With r²SCAN+D3(BJ), we obtain for CuInBr$_4$ (space group C2/m) (biaxial ε$_∥$ = +1.2%, (100) plane) an E$_{strain}$ of 1.606 meV atom⁻¹ and a ⟨σ$_∥$⟩ (tension positive) of 0.845 GPa.